With r²SCAN, we obtain for the (112) face of BaAuGa3 (space group No. 107) a surface energy per unit area of 0.72 J m⁻².

Calculations on the (111) face of fcc caesium with r²SCAN+rVV10 yield a surface energy per unit area of 0.09 J m⁻².

With r²SCAN+rVV10, we obtain for the (001) face of LaLuGe (space group No. 129) a surface energy per unit area of 0.79 J m⁻².

With r²SCAN, we obtain for the (116) face of TbCo2Si2 (space group No. 139) (non-spin-polarized) a surface energy per unit area of 2.03 J m⁻².